Simulation summary

| Formula | Space group | Case | Functional | Result |
|---|---|---|---|---|
| ordered In0.125Al0.875N | Cm | H_i center, chemically ordered alloy | r²SCAN | distance between H and its nearest neighbor N in the +1 charge state 1.02 Å; distance between H and its nearest neighbor Al in the -1 charge state 1.75 Å |
| ordered Ga0.125Al0.875N | Cm | H_i center, chemically ordered alloy | HSE | distance between H and its nearest neighbor N in the +1 charge state 1.01 Å; distance between H and its nearest neighbor Al in the -1 charge state 1.75 Å |
| wurtzite GaN | - | H_i center | r²SCAN | distance between H and its nearest neighbor N in the +1 charge state 1.01 Å; distance between H and its nearest neighbor Ga in the -1 charge state 1.82 Å |
| wurtzite AlN | - | H_i center | r²SCAN | distance between H and its nearest neighbor N in the +1 charge state 1.02 Å |